Calculated properties

r²SCAN with semicore states run on amorphous In-Ga-Zn oxide (In:Ga:Zn = 1:4:1), O atom (bonded to 3 Ga at 1.83 to 2.15 Å), defect-free, quenched sample 2 (remark: such values missed their lab check; a learned potential made the glass) finished: ¹⁷O C_Q = 4.56 MHz
LAK on r²SCAN geometries run on amorphous In-Ga-Zn oxide (In:Ga:Zn = 1:1:2), O atom (bonded to 2 In and 1 Zn; to 2 In and 2 Zn without the defect; 1.64 Å from the defect) at interstitial H (charge -1; as a hydroxyl; nearest metals In at 2.5 Å, In at 2.6 Å, Zn at 2.6 Å, Zn at 2.8 Å and In at 2.9 Å) (remark: such values missed their lab check; a learned potential made the glass; metals trap two of the electrons, and in HSE06 such forms are almost never as stable as charge +1) finished: ¹⁷O C_Q = -3.16 MHz
r²SCAN run on non-crystalline In–Ga–Zn oxide with [In]:[Ga]:[Zn] = 3:1:2, O atom (bonded to 2 In and 2 Ga at 1.91 to 2.43 Å), quenched, defect-free, sample ID 7 (remark: such values missed their lab check; a learned potential made the glass) finished: ¹⁷O C_Q = 4.69 MHz, EFG asymmetry parameter η = 0.60
r²SCAN run on non-crystalline In–Ga–Zn oxide with [In]:[Ga]:[Zn] = 3:1:1, O atom (bonded to 2 In, 1 Ga and 1 Zn; to 2 In and 1 Zn without the defect; 3.42 Å from the defect) at interstitial H (charge -1; as a hydroxyl; nearest metals Zn at 2.5 Å, Ga at 2.5 Å, Zn at 2.5 Å, In at 2.6 Å and In at 2.8 Å) (remark: such values missed their lab check; a learned potential made the glass; it may ionize in a larger cell; metals trap two of the electrons, and in HSE06 such forms are almost never as stable as charge +1; includes a lasting rearrangement of the glass) finished: ¹⁷O C_Q = 3.03 MHz, EFG asymmetry parameter η = 0.83
r²SCAN run on low-density a-InGaZnO₄ model with ρ = 5.53 g·cm⁻³, O atom (bonded to 1 In, 1 Ga and 1 Zn at 1.82 to 2.18 Å), quenched, defect-free, sample ID 8 (remark: such values missed their lab check; a learned potential made the glass) finished: ¹⁷O C_Q = 4.43 MHz, EFG asymmetry parameter η = 0.27
HSE06 on r²SCAN geometries run on amorphous In-Ga-Zn oxide (In:Ga:Zn = 1:1:4), O atom (bonded to 1 In and 3 Zn at 1.97 to 2.21 Å), defect-free, quenched sample 2 (remark: such values missed their lab check; a learned potential made the glass) finished: ¹⁷O C_Q = -2.53 MHz
HSE06 on r²SCAN geometries run on amorphous In-Zn oxide (In:Zn = 1:3), O atom (bonded to 1 In and 3 Zn; 2.93 Å from the defect) at an O vacancy holding two H (charge +2; as one H on metal and a hydroxyl; the missing O was bonded to 3 In and 1 Zn; nearest metals Zn at 2.1 Å, In at 2.1 Å, In at 2.2 Å, In at 2.7 Å and Zn at 2.8 Å) (remark: such values missed their lab check; a learned potential made the glass) finished: ¹⁷O C_Q = 3.39 MHz
r²SCAN run on non-crystalline In–Ga–Zn oxide with [In]:[Ga]:[Zn] = 1:3:6, O atom (bonded to 1 In, 1 Ga and 2 Zn; to 1 In, 1 Ga and 1 Zn without the defect; 2.71 Å from the defect) at an O vacancy holding one H (charge -1; as H on metal; the missing O was bonded to 1 In, 1 Ga and 2 Zn; nearest metals Ga at 1.9 Å, Zn at 2.0 Å, Zn at 2.3 Å, In at 2.9 Å and Zn at 3.5 Å) (remark: such values missed their lab check; a learned potential made the glass; it may ionize in a larger cell; metals trap two of the electrons, and in HSE06 such forms are almost never as stable as charge +1) finished: ¹⁷O C_Q = 4.35 MHz, EFG asymmetry parameter η = 0.44
r²SCAN run on amorphous In-Ga-O with In:Ga = 1:1, O atom (bonded to 3 In and 1 Ga at 1.90 to 2.39 Å), quenched, defect-free, sample ID 4 (remark: such values missed their lab check; a learned potential made the glass) finished: ¹⁷O C_Q = 3.66 MHz, EFG asymmetry parameter η = 0.37
HSE06 on r²SCAN geometries run on non-crystalline In–Ga–Zn oxide with [In]:[Ga]:[Zn] = 2:2:1, O atom (bonded to 1 In, 2 Ga and 1 Zn at 1.85 to 2.62 Å), quenched, defect-free, sample ID 6 (remark: such values missed their lab check; a learned potential made the glass) finished: ¹⁷O C_Q = -4.23 MHz
LAK on r²SCAN geometries run on amorphous In-Ga-Zn oxide (In:Ga:Zn = 2:1:3), O atom (bonded to 2 In and 1 Zn at 1.92 to 2.06 Å), defect-free, quenched sample 1 (remark: such values missed their lab check; a learned potential made the glass) finished: ¹⁷O C_Q = 4.73 MHz
HSE06 on r²SCAN geometries run on non-crystalline In–Ga–Zn oxide with [In]:[Ga]:[Zn] = 4:2:3, O atom (bonded to 3 In and 1 Zn; 3.78 Å from the defect) at interstitial H (charge +1; as a hydroxyl; nearest metals Zn at 2.5 Å, In at 2.6 Å, In at 2.9 Å, In at 3.1 Å and Ga at 3.2 Å) (remark: such values missed their lab check; a learned potential made the glass) finished: ¹⁷O C_Q = 2.67 MHz